Simulation summary

Compound, Space group, Theory, Result, expt.
Zr2Pd8Si, Immm, r2SCAN, average net Bader charge per Zr atom 1.80 e; average net Bader charge per Pd atom -0.59 e; average net Bader charge per Si atom 1.16 e, -
Sr2InAlO5, Cmc21, r2SCAN, r2SCAN band gap before spin-orbit correction 3.46 eV, -
La7RuBr12, R-3, r2SCAN+rVV10 shifted to the HSE06 gap, theoretical energy difference ΔE (absorption onset minus band gap) 0.01 eV; direct absorption edge (α = 10 μm⁻¹) 0.52 eV; coefficient of direct absorption for 589 nm light 11 per μm; η_max of an ideal 0.5 μm thick solar cell (direct transitions only) 11.7 %, -
AuInS2, Pccm, r2SCAN+rVV10, "B/G 1.88; P-wave velocity VP 2.79 km/s; transverse acoustic velocity 1.56 km/s; average sound velocity 1.73 km/s; Debye temp. 180 K; κL,min 0.40 W m-1 K-1", -
LaNi4As2, R-3m, r2SCAN, R at λ = 450 nm 45 %; R at λ = 550 nm 48 %; R at λ = 633 nm 45 %; R at λ = 650 nm 45 %, -
Li3Dy2HoSe6, C2/m, r2SCAN, density-of-states mass of conduction electrons 1.1 m_0; conduction band effective density of states Nc at room temperature 3.1e+19 per cm³; energy offset of the second conduction band from the first 0.57 eV; hole mass 0.77 m_0; hole DOS effective mass 2.1 m_0; effective density of states at the valence band edge at room temperature 7.9e+19 per cm³, -
Ba3CaTe4, P2/c, r2SCAN+rVV10, density-of-states mass of conduction electrons 0.86 m_0; conduction band effective density of states Nc at room temperature 2e+19 per cm³; energy offset of the second conduction band from the first 0.00 eV; hole mass 0.67 m_0; hole DOS effective mass 1.2 m_0; effective density of states at the valence band edge at room temperature 3.2e+19 per cm³, -
C12H14Br2CuN2, P21/c, r2SCAN+rVV10, magnetic moment per atom 0.00 μB per atom, -
Sc8PtZn2, C2/m, r2SCAN, average net Bader charge per Sc atom 1.16 e; average net Bader charge per Pt atom -3.68 e; average net Bader charge per Zn atom -2.80 e, -
YAl, Cmcm, r2SCAN, average net Bader charge per Y atom 1.51 e; average net Bader charge per Al atom -1.51 e, -
TlPbNdBr6, P-31c, r2SCAN+rVV10 shifted to the HSE06 gap, n(0) 2.00; electronic contribution to the dielectric constant 3.99; real refractive index (589 nm) 2.08; long-wavelength birefringence 0.045; refractive-index anisotropy at 589 nm 0.052; constringence 18, -
K4RaH6, Cmcm, r2SCAN, density-of-states mass of conduction electrons 0.66 m_0; conduction band effective density of states Nc at room temperature 1.3e+19 per cm³; energy offset of the second conduction band from the first 0.00 eV; hole mass 3.0 m_0; hole DOS effective mass 7.1 m_0; effective density of states at the valence band edge at room temperature 4.7e+20 per cm³, -
CaAg2Ga3, C2/m, r2SCAN, principal component of the electric field gradient at the calcium site 1.31 ×10²¹ V/m²; asymmetry parameter of the electric field gradient at Ca 0.76; Ca quadrupolar coupling constant CQ (absolute value) 1.30 MHz; highest Ca NQR frequency 0.260 MHz, -
MnNi2Pt, I-4m2, r2SCAN, cell volume per atom 12.5 Å³ per atom, -
Hf4Ru5Sn, P4/mmm, r2SCAN, perceptual lightness L* 74; colour parameter a* 2; CIELAB b* -1; chroma (C*ab) 2, -
Na6UO6, R-3, r2SCAN, energy above the ground-state hull 0.0 meV/atom; crystal binding energy relative to isolated atoms 4.50 eV atom⁻¹; volumetric mass density 4.31 g/cm3; formation energy with SOC -2.296 eV atom⁻¹, -
Mg4RhIrSn2, P-6m2, r2SCAN, electronic density of states N(EF) with SO coupling 0.35 per eV per atom, -
La5Ru3, P-1, r2SCAN, first-neighbor distance r(La–Ru) 2.48 Å, -
ScHfCoCu, F-43m, r2SCAN, "ħω_p (intraband, unscreened) 4.66 eV; energy of the lowest plasmon mode 14.44 eV; plasmonic figure of merit −ε′/ε″ at 633 nm 0.05; αs (opaque sample) 45 %; luminous transmittance of a 10 nm thick film 33 %; average interband ε₂ between 800 and 2500 nm 25", -
langbeinite-type K2Mn2(SO4)3, -, r2SCAN+U, energy above the ground-state hull 0.0 meV/atom; volumetric mass density 3.03 g/cm3, "density = 3.02 g/cm³ (manganolangbeinite, specific gravity)"
Ba3Cu17AgP6, C2/m, r2SCAN, principal component of the electric field gradient at the silver site 4.73 ×10²¹ V/m²; asymmetry parameter of the electric field gradient at Ag 0.15, -
CaNi5Ga7, Imm2, r2SCAN, Ca 3d partial density of states at the Fermi level per eV per Ca atom 0.35; Ni 3d partial density of states at the Fermi level per eV per Ni atom 0.66; Ga 4s partial density of states at the Fermi level per eV per Ga atom 0.046; Ga 4p partial density of states at the Fermi level per eV per Ga atom 0.31, -
Cs2Sc2US6, C2/m, r2SCAN+rVV10, mh* along b 6.5 m_0; hole band mass in a direction inclined at 2° to [100] 9.5 m_0, -
Y2InAl2, Cmmm, r2SCAN, Y 4d electron count per atom (filled states) 2.2; DOS-weighted average of E − EF over occupied Y 4d states -1.75 eV; In 5s electron count per atom (filled states) 1.1; DOS-weighted average of E − EF over occupied In 5s states -5.73 eV; In 5p electron count per atom (filled states) 2.2; DOS-weighted average of E − EF over occupied In 5p states -2.10 eV, -